Calculated properties

[HSE06+BSE] rhombohedral YGaB2O6 in R-3: Eb^exc of the direct-exciton ground state = 1.178 eV, lowest optically allowed excitonic transition energy = 6.284 eV, index of refraction at 589 nm (excitons included) = 1.843